ordered Sr0.25Ca0.75Ni (P3m1); r²SCAN; bulk modulus B_0: 32 GPa
intermetallic Pd5AuCd2 (I4/mmm); SevenNet-l3i5 (machine-learned potential); bulk modulus B_0: 135 GPa